B3LYP-D4/C-PCM with no outer waters run on aqueous [In(C2H8N2)(H2O)4]³⁺, octahedral, singlet, ligand bound by 2 amine N; ligand, in any protonation state: ethylenediamine finished: O–H bond length of the H with the most positive partial charge = 0.974 Å, E_ZPE = 563.2 kJ/mol, CN_In = 6
DFT-HSE06 run on monoclinic hafnium dioxide, Nb_Hf defect, charge -1, spin 1, about C1 symmetry, nucleus: O with 3 Hf at 2.11 to 2.21 Å and 1 Nb at 2.26 Å, 2.26 Å from the atom with the most spin finished: principal component of A(¹⁷O) with the smallest absolute value = 0.23 MHz, intermediate-magnitude principal value of the ¹⁷O hyperfine tensor = 1.10 MHz, ¹⁷O HFC principal value A_ii (greatest in magnitude) = 3.73 MHz, core-polarization contribution to the ¹⁷O isotropic hyperfine coupling constant = 0.61 MHz
DFT-r2SCAN run on low-density non-crystalline InGaZnO4 (mass density 5.24 g/cm³), O atom (bonded to 2 Ga and 1 Zn; 2.74 Å from the defect) at interstitial H (charge -1; as H on metal; nearest metals Zn at 1.7 Å, Zn at 1.8 Å, Zn at 2.9 Å, In at 3.0 Å and Ga at 3.6 Å) (remark: such values missed their lab check; a learned potential made the glass; usually not the lowest form at this charge; includes a lasting rearrangement of the glass) finished: ¹⁷O quadrupolar coupling constant C_Q = 5.77 MHz, η (EFG) = 0.75
ωB97M-V/C-PCM//B3LYP-D4 run on aqueous Si-N bond scission in SiH(OH)2-NHSiH3 (a cluster representing silicon nitride) by HF in the presence of H3O⁺, associative route in 1 M pre-associated etchant with 3 extra explicit solvent waters (remark: this method missed its lab check; ωB97M-V's Si-N barriers are far below those from measured etch rates) finished: Δ‡G at 25 °C (greatest increase from the reactants or any preceding local minimum) = 21.0 kJ/mol, log10 of the pseudo-first-order Eyring rate constant per bond in s⁻¹ at 25 °C and 1 mol/L preassociated etchant = 9.1
r2SCAN-D4//ωB97X-D3(BJ) run on gas-phase dissociation Hf(OtBu)4 → Hf(OtBu)3 + OtBu (remark: not checked against measurements) finished: bond dissociation energy at 0 K = 5.01 eV
CCSD(T)//ωB97X-D3(BJ) run on gaseous FeI(CO), name: carbonyliodoiron (remark: not checked against measurements) finished: first vertical ionization energy = 8.39 eV, AIE = 8.06 eV, AEA = 1.72 eV
ωB97M-V//PBE0-D3(BJ) run on gas-phase reaction Ru(C2H5)Cp(CO)2 → Ru(C2H5)(CO)2 + Cp (remark: not checked against measurements; unsure, as CCSD(T) disagrees) finished: Δ_rH(298 K) = 369.3 kJ/mol
ωB97M-V/SMD//B3LYP-D4 run on aqueous cleavage of the Hf-N bond of Hf(NH2)3-NHHf(NH2)3 (a cluster model of a nitrogen-rich nitride of Hf) by HF with H3O⁺, pathway with the new ligand coordinating to the metal first, 3 additional explicit waters, preformed etchant complex at 1 mol/L (remark: this method missed its lab check; includes the metal's uptake of water; the metal may hold too few waters; forms with a further bridge, which can be much lower, were left out) finished: Gibbs energy change ΔG for forming the prereaction complex from the separated reactants at 25 °C = -592.0 kJ/mol, free energy of the Hf–F bond-forming transition state TS1 relative to the isolated reactants at 25 °C = -572.6 kJ/mol, relative free energy of the pre-cleavage intermediate carrying a new non-aqua ligand on the metal (25 °C, sum of isolated reactants set to zero) = -659.5 kJ/mol, Gibbs free energy of TS2 (Hf–N bond cleavage) relative to the separated reactants at 25 °C = -615.5 kJ/mol, relative Gibbs energy of the post-reaction complex (25 °C, separated reactants as zero) = -639.7 kJ/mol